DFT results

According to HSE06, a C vacancy with added 4 H near the interface of SiO2 on the polar faces of 4H-SiC (3.8 Å deep in 4H-SiC, interface 1, Si-face (0001) 4H-SiC/SiO<sub>2</sub>) (remark: one site in one model; not checked against measurements) has a binding energy (positive if bound) relative to 4 separate atoms of interstitial H 7.0 Å into the 4H-SiC (Fermi level at the VBM of 4H-SiC) of 1.26 eV, a binding energy (positive if bound) relative to 4 separate atoms of interstitial H 7.0 Å into the 4H-SiC (Fermi level at mid-gap of 4H-SiC) of 9.30 eV and a binding energy (positive if bound) relative to 4 separate atoms of interstitial H 7.0 Å into the 4H-SiC (Fermi level at the CBM of 4H-SiC) of 3.81 eV.